| compound | space group | case | theory | distance from the F atom to its nearest neighbour, S (charge +1) [Å] |
|---|---|---|---|---|
| wurtzite CdS | P63mc | interstitial F | r2SCAN+rVV10 | 1.69 |